Task: estimate the PBEsol result for Be4Al3B4 (I4/mmm).
Answer: logarithmically averaged phonon energy ħω_log 50.6 meV, λ$_{L}$ (clean limit) 44 nm, intrinsic coherence length ξ$_{0}$ 598 nm, relative spread of the superconducting gap Δ$_{k}$ across the Fermi surface 38 % and λ × mean-squared phonon energy 1406 meV²

Task: estimate the PBEsol result for michenerite (BiPdTe).
Answer: logarithmically averaged phonon energy ħω_log 9.3 meV, λ$_{L}$ (clean limit) 63 nm, intrinsic coherence length ξ$_{0}$ 3101 nm and λ × mean-squared phonon energy 53 meV²

Task: estimate the PBEsol result for the yttrium scandium boride YScB$_{4}$ (Pmmm).
Answer: logarithmically averaged phonon energy ħω_log 45.3 meV, λ$_{L}$ (clean limit) 46 nm, intrinsic coherence length ξ$_{0}$ 2050 nm and λ × mean-squared phonon energy 1046 meV²

Task: estimate the PBEsol result for CaZrAl$_{4}$ intermetallic (R$\bar{3}$m).
Answer: logarithmically averaged phonon energy ħω_log 22.6 meV and λ × mean-squared phonon energy 206 meV²

Task: estimate the PBEsol result for the zirconium niobium boride ZrNbB$_{2}$ (Amm2).
Answer: logarithmically averaged phonon energy ħω_log 33.7 meV and λ × mean-squared phonon energy 575 meV²

Task: estimate the PBEsol result for LaY intermetallic (I4$_{1}$/amd).
Answer: logarithmically averaged phonon energy ħω_log 7.7 meV, λ$_{L}$ (clean limit) 77 nm, intrinsic coherence length ξ$_{0}$ 15 nm, relative spread of the superconducting gap Δ$_{k}$ across the Fermi surface 20 % and λ × mean-squared phonon energy 111 meV²

Q: What does PBEsol give for Ti$_{2}$OsRh intermetallic (Fm$\bar{3}$m)?
A: The logarithmically averaged phonon energy ħω_log is 15.9 meV, the λ$_{L}$ (clean limit) is 53 nm, the intrinsic coherence length ξ$_{0}$ is 87 nm, the relative spread of the superconducting gap Δ$_{k}$ across the Fermi surface is 51 % and the λ × mean-squared phonon energy is 226 meV².

Q: What does PBEsol give for the hafnium zirconium nitride HfZr$_{2}$N$_{3}$ (R$\bar{3}$m)?
A: The logarithmically averaged phonon energy ħω_log is 33.2 meV, the λ$_{L}$ (clean limit) is 53 nm, the intrinsic coherence length ξ$_{0}$ is 148 nm, the relative spread of the superconducting gap Δ$_{k}$ across the Fermi surface is 36 % and the λ × mean-squared phonon energy is 985 meV².